Calculated properties

formula & symmetry & case & method & result & expt. \\
\hline
FrInS$_2$ (francium indium sulfide) & No. 15 & - & PET-MAD-S 1.6+D3(BJ) (machine-learned potential) & bulk modulus 17 GPa & - \\
Nb4MoAl & P4/mmm & - & PET-MAD-S 1.6 (machine-learned potential) & minimum optical phonon frequency ω$_{min}$ at the Γ point (imaginary modes negative) 79.44 cm-1 & - \\
Al$_2$In$_2$PAs$_3$ & No. 160 & +2.25% shear strain between [1-100] and [11-20] & HSE06 hybrid DFT & minimum optical phonon frequency ω$_{min}$ at the Γ point (imaginary modes negative) 46.01 cm-1 & - \\
intermetallic HfTiAl$_2$ & No. 123 & - & HSE06 hybrid DFT & mean density of states in a window of roughly ±0.2 eV centred on E$_F$ 0.558 states/eV per atom; average Fermi velocity 5.329 10⁵ m/s; Hill-averaged shear modulus G$_H$ 78.34 GPa; Young's modulus E in the Hill approximation 192.0 GPa; c$_{11}$ 193.3 GPa; c$_{12}$ 85.46 GPa & - \\
intermetallic TiAu$_4$ & No. 87 & - & PET-OMat-S (machine-learned potential) & minimum optical phonon frequency ω$_{min}$ at the Γ point (imaginary modes negative) 66.04 cm-1 & - \\
TiTaGaC (titanium tantalum gallium carbide) & No. 164 & - & HSE06 hybrid DFT & mean density of states in a window of roughly ±0.2 eV centred on E$_F$ 0.237 states/eV per atom & - \\
Ba2SrTl2AsP3 & Cm & - & SevenNet-0 (machine-learned potential) & Hill-averaged shear modulus G$_H$ 10.58 GPa; Young's modulus E in the Hill approximation 28.70 GPa; Voigt-Reuss-Hill Poisson ratio ν$_{VRH}$ 0.356; longitudinal sound velocity v$_l$ (polycrystalline) 2.839 km s⁻¹; transverse elastic wave velocity in the polycrystal 1.340 km s⁻¹; Debye temperature derived from elastic moduli 145.4 K & - \\
stannite CZGeSe & No. 121 & -1.2% uniaxial strain along [100] & r2SCAN meta-GGA & minimum optical phonon frequency ω$_{min}$ at the Γ point (imaginary modes negative) 62.43 cm-1 & - \\
MgAl$_2$Se$_4$ (magnesium aluminum selenide) & No. 121 & - & PET-OMAD-S (machine-learned potential) & minimum optical phonon frequency ω$_{min}$ at the Γ point (imaginary modes negative) 84.59 cm-1 & - \\
CuTlTe2 & I-42d & - & r2SCAN meta-GGA & minimum optical phonon frequency ω$_{min}$ at the Γ point (imaginary modes negative) 37.95 cm-1 & - \\
BaMo2O4 & Cmcm & - & r2SCAN meta-GGA & mean density of states in a window of roughly ±0.4 eV centred on E$_F$ 0.297 states/eV per atom; highest Gamma-point phonon wavenumber of the calculated cell 546.0 cm-1 & - \\
zinc-blende AlP & F-43m & +1% biaxial strain in the (110) plane & DFT (PBEsol) & calculated lowest direct band-gap energy E$_{dir}$ 2.923 eV & unstrained AlP (F-43m): smallest direct gap 3.55 eV (300 K) \\